First-principles data

Calculations on a C atom (bonded to 3 H and Al) of intact adsorbed AlMeCl2 on OH-terminated amorphous Al2O3 (7.2 OH nm⁻²) (surface coverage 0.90 nm⁻²) with r2SCAN on r2SCAN+rVV10 geometries (remark: one small patch, and a learned potential made the glass; the surface is metastable, as it has a lower form) yield a Bader charge of C (ground state) of -0.68 e, a Bader charge of C (with the core hole, counting its charge) of -1.39 e and an adsorbate's gain of Bader electrons with the core hole (which overstates the charge transfer) of 0.08. With LAK on r2SCAN geometries, we obtain for an O atom (bonded to 1 In and 2 Ga at 1.85 to 2.19 Å) in amorphous In-Ga oxide (In:Ga = 1:1) (defect-free, quenched sample 1) (remark: such values missed their lab check; a learned potential made the glass) a quadrupole coupling C_Q of ¹⁷O of 5.58 MHz. Calculations on the reaction Co(CH3CH(CH3)NCHCNCH(CH3)CH3)(iPr-dad)* → Co(iPr-dad)* + CH3CH(CH3)NCHCNCH(CH3)CH3* on Si-terminated CoSi2(111) (iPr-dad: 1,4-diisopropyl-1,4-diazabutadiene) with harmonic transition-state theory on r2SCAN+rVV10//rev-vdW-DF2 (remark: the same calculation in rev-vdW-DF2 missed its lab check on barriers; close to its periodic image, so may depend on the cell's size; the barrier may be too low, as DFT didn't follow the whole path; the barrier may be far too high, as the path may not begin at the reactant's lowest pose; DFT didn't follow the whole path) yield a log10 of the forward rate constant in s⁻¹ (200 °C) of 3.2, a log10 of the forward rate constant in s⁻¹ (300 °C) of 4.9 and a log10 of the forward rate constant in s⁻¹ (400 °C) of 6.1. Calculations on an unsupported nanowire of diameter 0.6 nm with its axis along [111], made of cubic Mo (Im-3m) (periodic cell of 5 atoms, current parallel to the wire, at 300 K) with RPBE on rescaled r2SCAN geometries (remark: not checked against measurements) yield a ballistic conductance of 6.00 G₀, a ballistic conductance per cross-sectional area of 1.60 ×10¹⁵ S/m², a ratio to the bulk's ballistic conductance per area of 1.31 and a ratio to the bulk's conductivity (at the same constant relaxation time) of 0.951. Calculations on free-electron attachment to vapor-phase AuCl(C2H4) releasing one chlorine atom and leaving Au(C2H4)⁻ as a loosely bound adduct of its fragments with r2SCAN-D4//ωB97X-D3(BJ) (remark: not checked against measurements) yield a thermochemical threshold energy at 0 K of 2.91 eV. Calculations on cyclopentadiene adsorbed on Ru(10-15) with detailed balance with unit sticking on optB88-vdW//rev-vdW-DF2 (remark: the same calculation in rev-vdW-DF2 missed its lab check on binding energies) yield a log10 of the desorption rate constant in s⁻¹ (200 °C) of -11.2, a log10 of the desorption rate constant in s⁻¹ (300 °C) of -6.2 and a log10 of the desorption rate constant in s⁻¹ (400 °C) of -2.7. With r2SCAN with HSE06 band edges, we obtain for a Zn atom occupying an Y lattice site in rhombohedral YOF (at the chemical-potential limit giving the lowest formation energy, Δμ(Zn) = -2.18 eV, Δμ(Y) = -8.27 eV (elemental references)) (remark: not checked against measurements) a formation energy with Fermi level at valence band top (charge +1) of 1.25 eV, a formation energy with Fermi level at valence band top (charge 0) of 2.84 eV, a formation energy with Fermi level at valence band top (charge -1) of 4.02 eV and a formation energy with Fermi level in mid gap of 0.70 eV. With harmonic transition-state theory on r2SCAN+rVV10//rev-vdW-DF2, we obtain for the reaction BH2OC(CH3)(CHC(CH3)(O))* → BHOC(CH3)(CHC(CH3)(O))* + H* on Ni(111) (remark: the same calculation in rev-vdW-DF2 missed its lab check on barriers) a log10 of the forward rate constant in s⁻¹ (200 °C) of 12.2, a log10 of the forward rate constant in s⁻¹ (300 °C) of 12.4, a log10 of the forward rate constant in s⁻¹ (400 °C) of 12.6, a log10 of the backward rate constant in s⁻¹ (300 °C, per site at unit coverages) of 9.7 and a log10 of the reaction probability per collision from the gas (300 °C) of 0.0. With r2SCAN+rVV10//rev-vdW-DF2, we obtain for COOH* → CO2* + H* on N/Ti-terminated TiN(100) (remark: not checked against measurements) a reaction energy (each species adsorbed separately) of -0.16 eV. With LC-ωPBE-D3(BJ)/SMD//B3LYP-D4 with no outer waters, we obtain for the solution-phase equilibrium C2H3O2⁻ + [Ca(H2O)9]²⁺ ⇌ [Ca(C2H3O2)(H2O)6]⁺ + 3 H2O (solvent: water) (ligand, in any protonation state: acetate) (remark: the same calculation in ωB97M-V/SMD missed its lab check; the method's mean absolute error on like measurements is 8.8 log units) a log10 of the binding constant at 25 °C of 9.6. Calculations on one N atom replacing one O atom in amorphous In-Ga oxide (In:Ga atomic ratio 1:2) (O site, pre-defect bonds to Ga of 1.86/1.87/2.06 Å, EF = EC, vs. ½N2 and ½O2) with HISS (remark: a learned potential made the glass; not checked against measurements, and a related check on crystals missed; a single hole may be bound too weakly; one site in one model) yield a formation energy (charge 0) of 4.74 eV. Calculations on one H2O molecule in amorphous Al2SiO5 (at one cell's bottleneck, centred 1.8 Å from the nearest atom of the undisturbed glass, closest contact H to O 1.56 Å, at the transition state) with r2SCAN+rVV10 (remark: a learned potential made the glass; bonds of the glass change; for the intact gas, which may also react with the glass) yield a harmonic wavenumber of the guest with the glass held still (7th highest mode) of 370 cm-1 and a harmonic wavenumber of the guest with the glass held still (8th highest mode) of 190 cm-1.